* bare TiN(100), surface Ti atom (bonded to 5 N, and to O of the adsorbate; 0.1 Å below the adsorbate-free surface's top heavy atom; one of 4 alike) beside the adsorbed product of the step CCTBA → CO* + C11H10Co2O5* (CCTBA dissociates at its Co-C bond), coverage 0.86 per nm²: r²SCAN on r²SCAN+rVV10 geometries (remark: the product may have lower forms) Bader effective charge of titanium in the ground state 1.92 e, Bader charge of Ti with the core hole (hole charge included) 1.54 e, max–min spread in initial-state Ti 2p3/2 chemical shifts among like atoms 0.06 eV